With r²SCAN+rVV10, we obtain for Bi2OSe2 in P4/nmm a step in the vacuum level across a free layer of 0.00 eV.
Calculations on Sb2Te2S in R-3m with r²SCAN+D4 yield a step in the vacuum level across a free layer of 0.00 eV.